Simulation summary

Compound  Functional  Shortest center-to-ligand Mn-F distance [Å]  Largest Mn-F separation between central Mn and a ligand F [Å]  IAO net atomic charge on the central manganese atom [e]  QTAIM charge on the central Mn [e]
gaseous MnF3  PBE0-D3(BJ)  1.718  1.742  1.76  1.93